Computed values

According to DFT (r2SCAN), tetragonal Sr-Y-In compound Sr3YIn4 [P4/mmm] has an unscreened plasma energy of the conduction electrons of 4.43 eV, an unscreened plasma energy (minimum over polarisation directions) of 3.67 eV, a position of the lowest plasmon resonance of 10.74 eV, a plasmonic figure of merit −ε′/ε″ at 633 nm of 0.38, a percentage of solar radiation absorbed by an opaque slab of 37 % and a visible light transmittance of a 10 nm film of 29 %.

At the DFT (r2SCAN) level, NaYbSe2 [R-3m] shows an unscreened plasma energy of the conduction electrons of 1.42 eV, a position of the lowest plasmon resonance of 14.83 eV, a percentage of solar radiation absorbed by an opaque slab of 81 %, a visible light transmittance of a 10 nm film of 92 % and a mean ε2 over 800–2500 nm (interband only, no Drude term) of 4.9.

At the r2SCAN+rVV10 level, La6P3Se2S [C2/m] shows an unscreened plasma energy of the conduction electrons of 4.01 eV, an unscreened plasma energy (minimum over polarisation directions) of 3.82 eV, a position of the lowest plasmon resonance of 1.55 eV, a width of the transparent window on the high-energy side of the plasmon of 0.58 eV, a percentage of solar radiation absorbed by an opaque slab of 57 % and a visible light transmittance of a 10 nm film of 74 %.

According to DFT (r2SCAN), monoclinic Sc-Ag-Al compound Sc2AgAl2 [C2/m] has an unscreened plasma energy of the conduction electrons of 2.84 eV, an unscreened plasma energy (minimum over polarisation directions) of 2.52 eV, a position of the lowest plasmon resonance of 13.19 eV, a plasmonic figure of merit −ε′/ε″ at 633 nm of 0.38, a percentage of solar radiation absorbed by an opaque slab of 42 % and a visible light transmittance of a 10 nm film of 37 %.

At the DFT (r2SCAN) level, monoclinic Y4PdPS2 [P2/m] shows an unscreened plasma energy of the conduction electrons of 2.54 eV, an unscreened plasma energy (minimum over polarisation directions) of 2.10 eV, a position of the lowest plasmon resonance of 13.24 eV, a percentage of solar radiation absorbed by an opaque slab of 56 %, a visible light transmittance of a 10 nm film of 44 % and a hyperbolic window width of 0.00 eV.

At the DFT (r2SCAN) level, hexagonal Ca-Zn compound CaZn2 [P6/mmm] shows an unscreened plasma energy of the conduction electrons of 6.58 eV, a position of the lowest plasmon resonance of 10.97 eV, a plasmonic figure of merit −ε′/ε″ at 633 nm of 2.2, a percentage of solar radiation absorbed by an opaque slab of 23 %, a visible light transmittance of a 10 nm film of 48 % and a hyperbolic window width of 0.00 eV.

At the DFT (r2SCAN) level, cubic Ce-Mg compound CeMg3 [Fm-3m] shows an unscreened plasma energy of the conduction electrons of 3.44 eV, a position of the lowest plasmon resonance of 11.04 eV, a plasmonic figure of merit −ε′/ε″ at 633 nm of 0.22, a percentage of solar radiation absorbed by an opaque slab of 43 %, a visible light transmittance of a 10 nm film of 24 % and a mean ε2 over 800–2500 nm (interband only, no Drude term) of 27.

According to DFT (r2SCAN), orthorhombic Ca-Mg-Zn compound CaMg3Zn4 [Pmma] has an unscreened plasma energy of the conduction electrons of 5.74 eV, an unscreened plasma energy (minimum over polarisation directions) of 5.45 eV, a position of the lowest plasmon resonance of 11.36 eV, a plasmonic figure of merit −ε′/ε″ at 633 nm of 1.5, a percentage of solar radiation absorbed by an opaque slab of 18 % and a visible light transmittance of a 10 nm film of 24 %.

According to DFT (r2SCAN), orthorhombic nickel antimonide (Ni3Sb2) [Ibam] has an unscreened plasma energy of the conduction electrons of 3.93 eV, an unscreened plasma energy (minimum over polarisation directions) of 3.63 eV, a position of the lowest plasmon resonance of 17.56 eV, a plasmonic figure of merit −ε′/ε″ at 633 nm of 0.20, a percentage of solar radiation absorbed by an opaque slab of 38 % and a visible light transmittance of a 10 nm film of 22 %.

According to DFT (r2SCAN), orthorhombic Mg-Zr-Rh compound MgZr2Rh2 [Immm] has an unscreened plasma energy of the conduction electrons of 4.24 eV, an unscreened plasma energy (minimum over polarisation directions) of 3.67 eV, a position of the lowest plasmon resonance of 11.88 eV, a percentage of solar radiation absorbed by an opaque slab of 45 %, a visible light transmittance of a 10 nm film of 27 % and a hyperbolic window width of 0.00 eV.

At the DFT (r2SCAN) level, orthorhombic nickel palladium telluride (NiPdTe) [Pnma] shows an unscreened plasma energy of the conduction electrons of 3.65 eV, an unscreened plasma energy (minimum over polarisation directions) of 3.18 eV, a plasmonic figure of merit −ε′/ε″ at 633 nm of 0.28, a percentage of solar radiation absorbed by an opaque slab of 42 %, a visible light transmittance of a 10 nm film of 32 % and a mean ε2 over 800–2500 nm (interband only, no Drude term) of 37.

According to DFT (r2SCAN), RhCu2Zn [I-4m2] has an unscreened plasma energy of the conduction electrons of 5.82 eV, an unscreened plasma energy (minimum over polarisation directions) of 5.39 eV, a position of the lowest plasmon resonance of 11.70 eV, a plasmonic figure of merit −ε′/ε″ at 633 nm of 0.22, a percentage of solar radiation absorbed by an opaque slab of 38 % and a visible light transmittance of a 10 nm film of 24 %.

According to DFT (r2SCAN), BaNi2P3 [Cmcm] has an unscreened plasma energy of the conduction electrons of 3.27 eV, an unscreened plasma energy (minimum over polarisation directions) of 1.58 eV, a position of the lowest plasmon resonance of 2.78 eV, a width of the transparent window on the high-energy side of the plasmon of 0.00 eV, a plasmonic figure of merit −ε′/ε″ at 633 nm of 0.14 and a percentage of solar radiation absorbed by an opaque slab of 52 %.

At the DFT (r2SCAN) level, Ca4MgIn3 [R-3m] shows an unscreened plasma energy of the conduction electrons of 4.30 eV, a plasmonic figure of merit −ε′/ε″ at 633 nm of 0.29, a percentage of solar radiation absorbed by an opaque slab of 35 %, a visible light transmittance of a 10 nm film of 29 % and a mean ε2 over 800–2500 nm (interband only, no Drude term) of 21.

According to DFT (r2SCAN), Pt5GaSn [P4/mmm] has an unscreened plasma energy of the conduction electrons of 4.48 eV, an unscreened plasma energy (minimum over polarisation directions) of 4.22 eV, a position of the lowest plasmon resonance of 20.99 eV, a plasmonic figure of merit −ε′/ε″ at 633 nm of 0.16, a percentage of solar radiation absorbed by an opaque slab of 39 % and a visible light transmittance of a 10 nm film of 18 %.

At the r2SCAN+rVV10 level, monoclinic barium palladium bismuth antimonide (Ba2Pd6BiSb) [C2/m] shows an unscreened plasma energy of the conduction electrons of 2.81 eV, an unscreened plasma energy (minimum over polarisation directions) of 2.64 eV, a position of the lowest plasmon resonance of 21.29 eV, a plasmonic figure of merit −ε′/ε″ at 633 nm of 0.03, a percentage of solar radiation absorbed by an opaque slab of 49 % and a visible light transmittance of a 10 nm film of 31 %.

At the DFT (r2SCAN) level, LaMgPd2P2 [P-3m1] shows an unscreened plasma energy of the conduction electrons of 3.83 eV, an unscreened plasma energy (minimum over polarisation directions) of 2.27 eV, a position of the lowest plasmon resonance of 15.35 eV, a percentage of solar radiation absorbed by an opaque slab of 53 %, a visible light transmittance of a 10 nm film of 45 % and a hyperbolic window width of 0.00 eV.

According to DFT (r2SCAN), CaAu2GaAl [P4/nmm] has an unscreened plasma energy of the conduction electrons of 5.38 eV, an unscreened plasma energy (minimum over polarisation directions) of 3.51 eV, a position of the lowest plasmon resonance of 8.29 eV, a plasmonic figure of merit −ε′/ε″ at 633 nm of 0.69, a percentage of solar radiation absorbed by an opaque slab of 30 % and a visible light transmittance of a 10 nm film of 31 %.

At the DFT (r2SCAN) level, Zr4SnN2S [P-6m2] shows an unscreened plasma energy of the conduction electrons of 5.01 eV, an unscreened plasma energy (minimum over polarisation directions) of 3.04 eV, a position of the lowest plasmon resonance of 16.88 eV, a plasmonic figure of merit −ε′/ε″ at 633 nm of 0.07, a percentage of solar radiation absorbed by an opaque slab of 39 % and a visible light transmittance of a 10 nm film of 26 %.

According to DFT (r2SCAN), orthorhombic Sr-Pt-Sn compound SrPtSn2 [Cmcm] has an unscreened plasma energy of the conduction electrons of 4.40 eV, an unscreened plasma energy (minimum over polarisation directions) of 3.43 eV, a position of the lowest plasmon resonance of 12.10 eV, a percentage of solar radiation absorbed by an opaque slab of 46 %, a visible light transmittance of a 10 nm film of 32 % and a hyperbolic window width of 0.00 eV.

According to DFT (r2SCAN), tetragonal Ca-Pd-Au-Al compound Ca2PdAu3Al4 [P-4m2] has an unscreened plasma energy of the conduction electrons of 5.04 eV, an unscreened plasma energy (minimum over polarisation directions) of 3.45 eV, a position of the lowest plasmon resonance of 11.55 eV, a plasmonic figure of merit −ε′/ε″ at 633 nm of 1.1, a percentage of solar radiation absorbed by an opaque slab of 28 % and a visible light transmittance of a 10 nm film of 34 %.

According to DFT (r2SCAN), rhombohedral Ta-Nb compound Ta4Nb3 [R-3m] has an unscreened plasma energy of the conduction electrons of 7.89 eV, a plasmonic figure of merit −ε′/ε″ at 633 nm of 0.25, a percentage of solar radiation absorbed by an opaque slab of 32 %, a visible light transmittance of a 10 nm film of 34 % and a mean ε2 over 800–2500 nm (interband only, no Drude term) of 9.5.

According to DFT (r2SCAN), CuZr4Se8 [F-43m] has an unscreened plasma energy of the conduction electrons of 2.29 eV, a position of the lowest plasmon resonance of 18.44 eV, a percentage of solar radiation absorbed by an opaque slab of 67 %, a visible light transmittance of a 10 nm film of 40 % and a mean ε2 over 800–2500 nm (interband only, no Drude term) of 1.9.

At the DFT (r2SCAN) level, orthorhombic scandium copper silicide (Sc2CuSi) [Amm2] shows an unscreened plasma energy of the conduction electrons of 2.72 eV, an unscreened plasma energy (minimum over polarisation directions) of 1.86 eV, a position of the lowest plasmon resonance of 14.76 eV, a plasmonic figure of merit −ε′/ε″ at 633 nm of 0.01, a percentage of solar radiation absorbed by an opaque slab of 46 % and a visible light transmittance of a 10 nm film of 31 %.

According to DFT (r2SCAN), rhombohedral platinum bismuth sulfide (PtBi2S) [R-3m] has an unscreened plasma energy of the conduction electrons of 6.79 eV, an unscreened plasma energy (minimum over polarisation directions) of 6.51 eV, a position of the lowest plasmon resonance of 8.98 eV, a plasmonic figure of merit −ε′/ε″ at 633 nm of 0.09, a percentage of solar radiation absorbed by an opaque slab of 30 % and a visible light transmittance of a 10 nm film of 16 %.

According to DFT (r2SCAN), rhombohedral Ta-Ga-Al compound Ta6GaAl [R-3] has an unscreened plasma energy of the conduction electrons of 4.27 eV, a position of the lowest plasmon resonance of 19.89 eV, a percentage of solar radiation absorbed by an opaque slab of 39 %, a visible light transmittance of a 10 nm film of 17 %, a hyperbolic window width of 0.00 eV and a mean ε2 over 800–2500 nm (interband only, no Drude term) of 43.

At the r2SCAN+rVV10 level, orthorhombic La-Mg-Sn-Bi compound LaMgSnBi [Pmmm] shows an unscreened plasma energy of the conduction electrons of 6.66 eV, an unscreened plasma energy (minimum over polarisation directions) of 5.62 eV, a position of the lowest plasmon resonance of 12.57 eV, a plasmonic figure of merit −ε′/ε″ at 633 nm of 0.62, a percentage of solar radiation absorbed by an opaque slab of 31 % and a visible light transmittance of a 10 nm film of 35 %.

At the DFT (r2SCAN) level, tetragonal La-Ru-Ag compound La3Ru2Ag [P4/mmm] shows an unscreened plasma energy of the conduction electrons of 3.76 eV, an unscreened plasma energy (minimum over polarisation directions) of 3.14 eV, a position of the lowest plasmon resonance of 10.75 eV, a percentage of solar radiation absorbed by an opaque slab of 41 %, a visible light transmittance of a 10 nm film of 19 % and a hyperbolic window width of 0.00 eV.

At the DFT (r2SCAN) level, monoclinic Nb-V-Ga compound NbV2Ga2 [C2/m] shows an unscreened plasma energy of the conduction electrons of 3.42 eV, an unscreened plasma energy (minimum over polarisation directions) of 2.66 eV, a position of the lowest plasmon resonance of 18.82 eV, a percentage of solar radiation absorbed by an opaque slab of 42 %, a visible light transmittance of a 10 nm film of 19 % and a hyperbolic window width of 0.00 eV.

According to DFT (r2SCAN), SrGa4Sn2 [C2/c] has an unscreened plasma energy of the conduction electrons of 4.35 eV, an unscreened plasma energy (minimum over polarisation directions) of 2.49 eV, a position of the lowest plasmon resonance of 13.01 eV, a plasmonic figure of merit −ε′/ε″ at 633 nm of 0.31, a percentage of solar radiation absorbed by an opaque slab of 31 % and a visible light transmittance of a 10 nm film of 14 %.

At the r2SCAN+rVV10 level, monoclinic La4GeBiSe2 [P2/m] shows an unscreened plasma energy of the conduction electrons of 3.09 eV, an unscreened plasma energy (minimum over polarisation directions) of 2.98 eV, a position of the lowest plasmon resonance of 0.82 eV, a width of the transparent window on the high-energy side of the plasmon of 0.00 eV, a percentage of solar radiation absorbed by an opaque slab of 65 % and a visible light transmittance of a 10 nm film of 48 %.

According to DFT (r2SCAN), cubic praseodymium indium oxide (Pr3InO) [Pm-3m] has an unscreened plasma energy of the conduction electrons of 3.98 eV, a position of the lowest plasmon resonance of 8.02 eV, a plasmonic figure of merit −ε′/ε″ at 633 nm of 0.00, a percentage of solar radiation absorbed by an opaque slab of 44 %, a visible light transmittance of a 10 nm film of 21 % and a mean ε2 over 800–2500 nm (interband only, no Drude term) of 21.